Computed values

Task: estimate the r2SCAN result for a Ga atom (bonded to 4 O at 1.81 to 1.89 Å) in amorphous InGaZnO$_4$ with a low mass density of 5.24 g cm⁻³ (defect-free, quenched sample 6) (remark: such values missed their lab check; a learned potential made the glass).
Answer: ⁷¹Ga quadrupolar coupling constant C_Q 13.7 MHz and EFG asymmetry parameter η 0.78